Calculated properties

tetragonal PbZn4S3Te2 (I4/mmm)
functional: MACE-MPA-0 (machine-learned potential)
lowest optical phonon frequency at Γ (imaginary shown as negative): -128.8 cm^-1

B2NP, nanosheet, on the lattice of B2NAs
functional: DFT-PBEsol
lowest optical phonon frequency at Γ (imaginary shown as negative): 206.4 cm^-1

tetragonal Sr2Zn4Ga3Sn (P-4m2)
functional: PET-MAD-S 1.6 (machine-learned potential)
lowest optical phonon frequency at Γ (imaginary shown as negative): 44.41 cm^-1

tetragonal PbZn4Se5 (I4/mmm)
functional: MACE-MPA-0 (machine-learned potential)
lowest optical phonon frequency at Γ (imaginary shown as negative): -93.45 cm^-1

SiHBr3 (P63), at 8 GPa
functional: rVV10
lowest optical phonon frequency at Γ (imaginary shown as negative): 73.14 cm^-1

tetragonal V2Ru (I4/mmm)
functional: PET-OMat-S (machine-learned potential)
lowest optical phonon frequency at Γ (imaginary shown as negative): 183.3 cm^-1

monoclinic SnV2Te4 (C2/m)
functional: PET-OMat-S (machine-learned potential)
lowest optical phonon frequency at Γ (imaginary shown as negative): 48.84 cm^-1

C3H6CrN2O6 (P21/m)
functional: rVV10
lowest optical phonon frequency at Γ (imaginary shown as negative): -31.36 cm^-1

monoclinic BaSr5O6 (C2/m)
functional: rigid-ion Morse (force field)
lowest optical phonon frequency at Γ (imaginary shown as negative): 100.7 cm^-1

ScCdGa (P-6m2)
functional: MACE-MPA-0 (machine-learned potential)
lowest optical phonon frequency at Γ (imaginary shown as negative): 54.82 cm^-1

monoclinic C4H8N2O4 (C2/m)
functional: rVV10
lowest optical phonon frequency at Γ (imaginary shown as negative): 85.79 cm^-1

rhombohedral TaV2MoO6 (R3)
functional: PET-OMat-S (machine-learned potential)
remark: doubtful: it relaxed to a cell whose proportions differ from the given one's by over 8%
lowest optical phonon frequency at Γ (imaginary shown as negative): 143.4 cm^-1

orthorhombic WRuCoAl (Pmmm)
functional: DFT-PBEsol
lowest optical phonon frequency at Γ (imaginary shown as negative): 109.5 cm^-1

orthorhombic Zn2Hg2SSe2Te (Amm2)
functional: Stillinger-Weber (force field)
lowest optical phonon frequency at Γ (imaginary shown as negative): 52.02 cm^-1

cubic BaLaPt4 (F-43m)
functional: DFT-PBEsol
lowest optical phonon frequency at Γ (imaginary shown as negative): 73.25 cm^-1

As2Se3, nanosheet
functional: DFT-r2SCAN
lowest optical phonon frequency at Γ (imaginary shown as negative): 30.76 cm^-1

tetragonal CdZn3O4 (P-4m2)
functional: DFT-PBEsol
lowest optical phonon frequency at Γ (imaginary shown as negative): 62.99 cm^-1

monoclinic C18H10Cl2P2O4 (P2_1/c)
functional: rVV10
lowest optical phonon frequency at Γ (imaginary shown as negative): 32.03 cm^-1

tetragonal Sr2Ni4CuSb3 (P-4m2)
functional: SevenNet-l3i5 (machine-learned potential)
lowest optical phonon frequency at Γ (imaginary shown as negative): -41.12 cm^-1

MnFe2Al (P4/mmm)
functional: PET-OMat-S (machine-learned potential)
lowest optical phonon frequency at Γ (imaginary shown as negative): 226.8 cm^-1

tetragonal CoNi12Cu3 (P4/mmm)
functional: PET-OMat-S (machine-learned potential)
lowest optical phonon frequency at Γ (imaginary shown as negative): 81.81 cm^-1

Sc4FeZnAlGa (R3m)
functional: PET-OMat-S (machine-learned potential)
lowest optical phonon frequency at Γ (imaginary shown as negative): 89.63 cm^-1

trigonal MgCdSeTe (P3m1)
functional: DFT-PBEsol
lowest optical phonon frequency at Γ (imaginary shown as negative): 35.10 cm^-1

rhombohedral BaSrIn2 (R3m)
functional: DFT-PBEsol
lowest optical phonon frequency at Γ (imaginary shown as negative): 71.15 cm^-1